Calculated properties

Calculations on ordered Ba₀.₅Ca₀.₅MoO₄ (space group I4̄, no. 82) with LDA (remark: doubtful: it includes the strain energy of another functional's geometry) yield a ΔEf of -2.85 eV per atom.

With WC, we obtain for CdSnP2 (space group P3m1) (remark: doubtful: it includes the strain energy of another functional's geometry) a ΔEf of 0.02 eV per atom. In experiments on CdSnP2 (I-42d), the formation enthalpy is -89.8 kJ/mol.

With r2SCAN, we obtain for AlB₃N₄ (space group P4̄3m, no. 215) a ΔEf of -1.09 eV per atom.

With PET-OMAD-S (machine-learned potential), we obtain for InSc₃Ga₂N₆ (space group Cm, no. 8) a ΔEf of -1.01 eV per atom.

With PBE, we obtain for TiTaC (space group P3m1) (remark: doubtful: it includes the strain energy of another functional's geometry) a ΔEf of -0.62 eV per atom.

Calculations on W₂SnHfO₁₀ (space group Cm, no. 8) with rev-vdW-DF2 (remark: doubtful: it includes the strain energy of another functional's geometry) yield a ΔEf of -2.36 eV per atom.

With revPBE, we obtain for HfZr2Ti2N5 (space group R-3m) (remark: doubtful: it includes the strain energy of another functional's geometry) a ΔEf of -1.74 eV per atom.

Calculations on Ni₂Pd₄Ge₃ (space group Amm2, no. 38) with r2SCAN yield a ΔEf of -0.44 eV per atom.